Computed values

| formula | symmetry | functional | remark | energy of mixing from BaPtSb and SrPtSb in the P-6m2 structure [meV/atom] |
|---|---|---|---|---|
| Ba2SrPt3Sb3 | R32 | LDA+SOC | doubtful: it includes the strain energy of another functional's geometry | 10.24 |